Simulation summary

[PET-OMAD-S (machine-learned potential)] rock salt zirconium mononitride in Fm-3m, +1% [110] uniaxial strain: energy relative to the unstrained cell = 1.030 meV/atom, uniaxial stress, positive in tension = 2.803 GPa
[SevenNet-l3i5 (machine-learned potential)] Ta3VO10 in Pm, (001) biaxial strain, ε = -0.8%: energy relative to the unstrained cell = 1.434 meV/atom, mean in-plane stress, positive in tension = -2.188 GPa
[DFT-PBE] Cs4SnS4 in P-43m, uniaxially strained by +1.5% along [110], zero transverse strain: energy relative to the unstrained cell = 0.332 meV/atom, uniaxial stress, positive in tension = 0.234 GPa
[DFT-PBEsol] α-PbO2-type stannic oxide in Pbcn, -1.5% [100] uniaxial strain: energy relative to the unstrained cell = 1.174 meV/atom, uniaxial stress, positive in tension = -1.967 GPa